formula	symmetry	case	functional	remark	result
MoFeIr2	I-4m2, no. 119	-	DFT-PBEsol	without LO-TO splitting	maximum zone-center phonon frequency (no LO-TO splitting) 206 cm⁻¹
TaGe	I4_1/amd, no. 141	-	optB86b-vdW	-	DOS within ~0.2 eV of EF 0.800 states/eV per atom; ⟨vF⟩ 4.348 10⁵ m/s
Al3BP3As	Pmm2, no. 25	(001)-plane biaxial strain: +1.5%, cell clamped out of plane	DFT (r2SCAN)	without LO-TO splitting	maximum zone-center phonon frequency (no LO-TO splitting) 615 cm⁻¹
SrIrCuZn	R3m, no. 160	-	PET-MAD-S 1.6 (machine-learned potential)	-	average volume per atom 21 A^3/atom
CoCuPd8	Cmmm, no. 65	at a pressure of 3 GPa	DFT (LDA)	-	DOS within ~0.2 eV of EF 1.674 states/eV per atom; spin polarization ratio near the Fermi energy -34.12 %; maximum local spin moment 2.011 μ_B
Zr4CN3	Cmmm, no. 65	-	DFT (r2SCAN)	-	average volume per atom 12 A^3/atom
W3TeSe8	R-3m, no. 166	-	r²SCAN+SOC	-	DOS within ~0.4 eV of EF 0.642 states/eV per atom
Zr3TiN4	Pmm2	-	r²SCAN+D3(BJ)-ATM	-	DOS within ~0.2 eV of EF 0.278 states/eV per atom